Computed values

compound, symmetry, system, theory, remark, result
amorphous In-Ga-Zn oxide (In:Ga:Zn = 3:1:1), -, "Zn atom (neighbours O at 1.91, 1.94 and 2.04 Å; nearest metal In at 2.79 Å; 1.73 Å from the defect) at an O vacancy (charge +1; the missing O was bonded to 2 In and 2 Zn; nearest metals Zn at 1.7 Å, In at 2.1 Å, Zn at 2.3 Å, In at 2.4 Å and In at 3.8 Å)", LAK on r2SCAN geometries, not checked against measurements; a learned potential made the glass; it may ionize in a larger cell; the isotropic part lacks core polarization; this form is never the stable one in HSE06, isotropic ⁶⁷Zn hyperfine coupling 169 MHz; principal ⁶⁷Zn hyperfine value (smallest in size) 157 MHz; principal ⁶⁷Zn hyperfine value (middle in size) 161 MHz; principal ⁶⁷Zn hyperfine value (largest in size) 189 MHz
non-crystalline InGaZnO₄ formed by cooling at 3 kelvin per picosecond, -, "O atom (bonded to 1 In and 2 Ga at 1.84 to 2.28 Å), melt-quench model no. 5, without defects", LAK on r2SCAN geometries, such values missed their lab check; a learned potential made the glass, quadrupole coupling C_Q of ¹⁷O 4.20 MHz
clean Ru(0001), -, "reaction HfCp(NMe2)3 → C11H22HfN3* + H* (by C-H scission; HfCp(NMe2)3 = (cyclopentadienyl)tris(dimethylamido)hafnium) at a full inhibitor layer of C6H6 (bound by C6H6 → C6H6*; 2.5 per nm²), less one molecule per cell,, 1.57 nm² periodic slab model", optB88-vdW//r2SCAN+rVV10, "not checked against measurements; an unconfirmed saddle; the inhibitors move aside, over an unknown barrier", "transition-state energy (relative to the separated reactants) -0.66 eV; activation barrier (from the adsorbed state) 0.76 eV; shift of the transition-state energy by the inhibitor (inhibited less uninhibited surface, each at its best site) 1.51 eV"
otherwise clean Ge(001)-2×1, -, "reaction SiH2CH3* → SiH2* + CH3* (decomposition of an adsorbed fragment; the group's CH3 moves to a surface Ge atom that is two bonds from its site, and its Si atom bonds to a surface Ge atom that is two bonds from its site) at the two atoms of one dimer (Ge-SiH2CH3 and Ge-H), 2.56 nm² cell", r2SCAN+rVV10, "a state with two lone dangling bonds may have a lower, spin-polarized form", zero-point correction to the reaction energy -0.01 eV
"amorphous multicomponent oxide with In, Ga and Zn cations in a mole ratio of 1:1:4", -, "O atom (bonded to 1 In, 1 Ga and 2 Zn; 3.65 Å from the defect) at an O vacancy (charge +2; the missing O was bonded to 1 In and 3 Zn; nearest metals Zn at 2.4 Å, Zn at 2.4 Å, Zn at 2.4 Å, In at 2.6 Å and Zn at 3.1 Å)", HSE06 on r2SCAN geometries, such values missed their lab check; a learned potential made the glass; includes a lasting rearrangement of the glass, quadrupole coupling C_Q of ¹⁷O -1.24 MHz
"amorphous multicomponent oxide with In, Ga and Zn cations in a mole ratio of 2:2:1", -, "O atom (bonded to 2 Ga and 1 Zn at 1.85 to 2.02 Å), melt-quench model no. 4, without defects", r²SCAN, such values missed their lab check; a learned potential made the glass, quadrupole coupling C_Q of ¹⁷O 4.07 MHz; field-gradient asymmetry η 0.68
elementary step hfac* + CH₃CH₂OH* → H(hfac)* + CH₃CH₂O* over Cu(111), -, "Hhfac: hexafluoroacetylacetone (enol), hfac: hexafluoroacetylacetonate", optB88-vdW//rev-vdW-DF2, the same calculation in rev-vdW-DF2 missed its lab check; a lower minimum lies just before the saddle, activation barrier from the separately adsorbed reactants 0.37 eV
silylation channel of the gas-phase SiH₃N(CH₃)₂ + SiH₄ reaction leading to CH₃N(CH₃)SiH₂SiH₃ + H₂, -, -, PBE0-D3(BJ)//ωB97X-D3(BJ), not checked against measurements, reaction enthalpy at 298 K 8.1 kJ/mol
amorphous In-Ga oxide (In:Ga = 1:5), -, "Ga atom (with a share of the trapped electrons; neighbours O at 1.86, 1.88 and 1.89 Å; nearest metal Ga at 2.56 Å; 1.65 Å from the defect) at an O vacancy (charge 0; the missing O was bonded to 4 Ga; nearest metals Ga at 1.3 Å, Ga at 1.6 Å, Ga at 2.3 Å, Ga at 2.3 Å and Ga at 3.4 Å)", HSE06 ΔSCF on r2SCAN geometries, not checked against measurements; a learned potential made the glass, core-level Ga 2p binding-energy shift (relative to its element's mean in the defect-free film) -0.52 eV
amorphous phase of Zr₂Si, -, generated by melt quenching, PBEsol, a learned potential made the glass, shortest distance from Si to the nearest Si 2.32 Å; shortest distance from Si to the nearest Zr 2.52 Å; shortest distance from Zr to the nearest Zr 2.68 Å
defect complex V_O + 2 F near the heterointerface of an amorphous SiO₂ film on amorphous InGaZnO₄, -, "d_int = 0.3 Å (in a-SiO₂, from interface #1)", r²SCAN, one site in one model; a nearby site is lower; a lower state of another sort isn't counted; not checked against measurements, "passivation reaction energy (negative if exothermic) exchanging atoms with F2 molecules (Fermi level at mid-gap of amorphous InGaZnO4) -6.52 eV; passivation reaction energy (negative if exothermic) from 2 HF, releasing H2 (Fermi level at mid-gap of amorphous InGaZnO4) -0.88 eV"
cubic PtBaAs, "P2₁3, No. 198", r2SCAN lattice parameters and atomic positions, r²SCAN, "without dispersion, so weakly bound layers or chains may lie too far apart", product ρλ of resistivity and mean free path (constant mean free path) 69.4 ×10⁻¹⁶ Ω m²
insertion SiCl(CH₃)₃(g) + SiH₂(g) → CH₃Si(CH₃)₂SiH₂Cl(g), -, -, CCSD(T)//ωB97X-D3(BJ), -, reaction enthalpy at 298 K -196.3 kJ/mol
gas-phase ion-pair formation e⁻ + Ru(Me-amd)2(CO)2 → Ru(Me-amd)2(CO)⁻ (rearranged) + CO⁺ + e⁻, -, "Me-amd: N,N'-dimethylacetamidinato", r2SCAN-D4//ωB97X-D3(BJ), not checked against measurements, thermochemical threshold energy at 0 K 15.00 eV
Ga₂O₃ in the amorphous phase, -, "O atom (bonded to 3 Ga; 3.60 Å from the defect) at interstitial H (charge +1; as a hydroxyl; nearest metals Ga at 2.4 Å, Ga at 2.5 Å, Ga at 2.8 Å, Ga at 3.3 Å and Ga at 3.3 Å)", r²SCAN, such values missed their lab check; a learned potential made the glass; includes a lasting rearrangement of the glass, quadrupole coupling C_Q of ¹⁷O 5.41 MHz; field-gradient asymmetry η 0.44
3-atom molybdenum cluster adsorbed on the hydrogen-passivated Si₀.₅Ge₀.₅(100)-(2×1) surface (one H on every dimer atom), -, "minimum-energy geometry found, adsorbate–surface reaction allowed", rev-vdW-DF2, "the same calculation in r2SCAN+rVV10 missed its lab check; an atom lies within the surface; includes the cost of raising sunken adatoms to the surface; it reacts with the surface, and a lower structure may well be missing", binding energy per atom against isolated adatoms (positive if bound) 1.50 eV
"monoclinic Hf₀.₅Zr₀.₅O₂ of space group P21/c doped with La (6.25% of cation sites) and Ga (6.25% of cation sites), compensated by vacancies on 3.12% of O sites", -, "0 GPa, Hf₁₄Zr₁₄La₂Ga₂O₆₂ quasirandom supercell, single configuration", LDA, -, mean static permittivity (at fixed strain) 21.2; lowest principal static permittivity (at fixed strain) 17.6; middle principal static permittivity (at fixed strain) 22.5; highest principal static permittivity (at fixed strain) 23.5
"bare tungsten(110) versus amorphous SiO₂, OH coverage 4.1 nm⁻²", -, "initial uptake of tris(dimethylamino)silane after the inhibitor aniline (100 Pa; a full layer wherever it stays), precursor supplied at 10 Pa", transition-state theory on r2SCAN+rVV10 (no better than guessing on published processes), "this method missed its lab check on sticking probabilities; first steps on ideal surfaces, not a film's selectivity; one patch of a glass that a learned potential made; the slab has a lower form; this approach missed its lab check on selectivity; uptake on W(110) is rough", log10 of the uptake rate on W(110) over that on SiO2 (150 °C) -1.8; log10 of the uptake rate on W(110) over that on SiO2 (250 °C) -1.6; log10 of the uptake rate on W(110) over that on SiO2 (350 °C) -1.4
a (110) superlattice of rutile TiO2 and SnO2, -, "3 and 1 cation planes in turn, stress-free, space group P1, the ideal rutile cell's axes a ≤ b", PBEsol, the same calculation in PBEsol on the r2SCAN+rVV10 structure missed its lab check; the rutile cell can't hold a distortion that may lower it, optical permittivity along a 5.94; optical permittivity along b 5.89; optical permittivity along c 7.30
amorphous HfO2 on amorphous InGaZnO4, -, O atom (bonded to 1 Ga at 1.83 Å and 2 In at 2.02 to 2.21 Å; 2.8 Å from the defect's centre; 5.1 Å into the amorphous InGaZnO4 from the interface) at an O vacancy (charge +2; 5.2 Å into the amorphous InGaZnO4 from the interface) in a stack, r2SCAN ΔSCF on HSE06 geometries, atoms' shifts narrowly missed their lab check; one small model of the interface; includes a wider rearrangement of the stack; atoms move off their sites, core-level O 1s binding-energy shift (relative to the mean line inside the amorphous InGaZnO4 without the defect) 0.15 eV
gaseous Zn(acac), -, name: (acetylacetonato)zinc, ωB97X-D3(BJ), -, Hirshfeld charge on the Zn atom 0.29 e; Hirshfeld charge on the acetylacetonato ligand -0.29 e; Hirshfeld spin population on the Zn atom 0.90; Hirshfeld spin population on the acetylacetonato ligand 0.10
C40 VSi₂, "P6₂22, No. 180", -, rev-vdW-DF2, -, "highest phonon frequency, without LO-TO splitting 446 cm-1; zero-point energy 0.055 eV/atom; vibrational entropy at 298 K per mole of formula units 57.8 J/(mol K)"
"MgO(100), initially unterminated, after 5.7 O/nm² were exchanged for 2 Br each", -, "reaction O(surface) + 2 HBr(g) → 2 Br(surface) + H2O(g), in-plane supercell area: 1.41 nm2", HSE06//r2SCAN+rVV10, "not checked against measurements; a rebuilt layer, which a real surface needn't reach", mean reaction energy (from zero up to this coverage) -0.71 eV; mean reaction energy (from 2.8 per nm² up to this coverage) -0.53 eV
single Ru adatom on a 1-ML pseudomorphic Nb overlayer on W(110), -, -, r2SCAN+rVV10, not checked against measurements; the added element's arrangement is assumed, hopping diffusion barrier in the easiest direction 0.601 eV
reactant complex of the gas-phase protolysis Rh(CH2CHCHCH2)Cp + HCOOH → Rh(CH2CHCHCH2)(HCOO) + CpH, -, total electron spin 0, ωB97X-D3(BJ), -, entropy at 298 K and 1 bar relative to the separated reactants -154.7 J/(mol K); total Hirshfeld charge on the first reactant's atoms 0.07 e
acid hydrolysis of the Ge–O bond in Ge(OH)₃-OSiH₃ (a cluster model of SiGe oxide) with aqueous H₃O⁺, -, "associative alternative to the lowest reaction path identified, at 1 M etchant with 3 more explicit waters", ωB97M-V/C-PCM//B3LYP-D4, "this method missed its lab check; probably too high, as the hydronium must stay beside the bond", Gibbs energy barrier at 25 °C (largest rise from the reactants or any minimum reached first) 66.0 kJ/mol
p-OSG (SiCOH) with 2 CH3 per 3 Si (cell composition Si₂₇C₁₈O₄₅H₅₄), -, "reaction Si-O + HCl → Si-Cl + H-O of one molecule with one Si-O bond, for one representative 1.61 Å Si–O bond, attacked Si coordinated by 4 O, leaving O by 2 Si, Si–O–Si angle 149°", r2SCAN on r2SCAN+rVV10 geometries, not checked against measurements; the glass is a bond-switching model, energy of the molecule beside the bond before it reacts (relative to the free gas and the empty glass) -0.23 eV
α-cristobalite SiO2(101) with 4.9 single silanols per nm², -, "reaction O-H* + GaMe3 → O-GaMe2* + CH4 (first ligand exchange), 1.63 nm² cell", HSE06-D3(BJ)//r2SCAN+rVV10, r2SCAN+rVV10 missed its lab check on barriers, "activation barrier (from the adsorbed state) 0.78 eV; transition-state energy (relative to the separated reactants) -0.05 eV; reverse barrier (from the adsorbed products) 1.58 eV; overall barrier (largest rise from any state to a later one, desorption included) 0.78 eV"
cubic BN, -, "Oᵢ, -2 charge state, 1 × 10²⁰ defects per cm³, at 300 K within the relaxation time approximation, excluding scattering by free carriers", PBEsol (partly with r2SCAN force constants) + T-matrix and Boltzmann transport, the same calculation in r2SCAN missed its lab check on dopants that give free carriers; the defect's scattering is probably a little low, phonon frequency (below which 50% of the heat is carried) 5.0 THz; phonon mean free path (below which 50% of the heat is carried) 870 nm
gaseous SeHMe⁻, -, "doublet, in loosely held pieces, anion of: hydrido(methyl)selenium", ωB97X-D3(BJ), the ion is at best metastable, shortest Se-H distance 1.469 Å; Se-C distance 3.330 Å
"dissociative (e,2e) reaction of gas-phase MoOS leading to neutral MoS and the O⁺ ion", -, -, B2GP-PLYP-D3(BJ)//ωB97X-D3(BJ), not checked against measurements, thermochemical threshold energy at 0 K 20.34 eV
"gaseous 1,3-C4F6", -, "name: hexafluoro-1,3-butadiene", CCSD(T)//ωB97X-D3(BJ), -, vertical ionization energy 10.28 eV; adiabatic ionization energy 9.28 eV; adiabatic electron affinity 0.22 eV